With HSE06+D3, we obtain for orthorhombic NaMgBi (space group Pnma) a theoretical electronic band gap of 0.83 eV.

Calculations on monoclinic NiP2 (space group C2/c) with r²SCAN, of the electrons alone, at long wavelengths yield a refr. index of 4.670 and an optical anisotropy Δn of 0.995.

With r²SCAN+rVV10, we obtain for rhombohedral BiO (space group R-3m) a formation energy from the elements of -0.93 eV atom⁻¹. As measured, BiO (phase not stated) has a formation enthalpy of -49.9 kcal/mol (298 K).

Calculations on TlSe3Cl (space group P2) with r²SCAN+rVV10 yield a formation energy from the elements of -0.39 eV atom⁻¹.

Calculations on orthorhombic Sr2GaSn (space group Amm2) with r²SCAN+rVV10 yield a formation energy from the elements of -0.69 eV atom⁻¹.

Calculations on AlTi3N2 MAX phase with r2SCAN meta-GGA yield a volume per atom of 11.8 Å³/atom.

Calculations on orthorhombic AcCuCdSe3 (space group Cmcm) with r2SCAN meta-GGA yield a volume per atom of 23.9 Å³/atom.

With r²SCAN+rVV10 with independent particles and HSE06's gap, at 589 nm, we obtain for GaO (space group Pbca) a birefringence at 589 nm (if below the direct band gap) of 0.163 and an index of refraction at λ = 589 nm (if hν is below the direct bandgap) of 2.06.

With GGA-PBEsol, we obtain for hexagonal Au3Cd (space group P63/mmc) a total magnetic moment per atom of 0.00 Bohr magnetons per atom.

Calculations on orthorhombic BaLaCuS3 (space group Cmcm) with r2SCAN meta-GGA yield an optical permittivity ε_opt of 5.90, a lowest optic-mode frequency ω_opt,min of 56 cm^-1, a frequency of the highest optical mode at the Γ point (LO–TO splitting included) of 309 cm^-1 and a ν(Cu) with the other atoms fixed of 117 cm^-1.

Calculations on orthorhombic MgB2C2 (space group Pnnm) with r2SCAN meta-GGA yield a Fröhlich polaron coupling constant αe of conduction-band electrons of 0.60, a Fröhlich polaron binding energy for electrons of 46.2 meV, a Fröhlich polaron coupling constant αh of valence-band holes of 0.65, a large hole polaron binding energy of 50.3 meV, a mean longitudinal optical phonon energy ħω_LO of 77 meV and an optical dielectric constant entering the Fröhlich polaron model of 7.71.

With PBEsol with the coupling to phonons, we obtain for hexagonal ReZn (space group P-6m2) an electronic heat capacity coefficient γel of 4.10 mJ/(mol K²).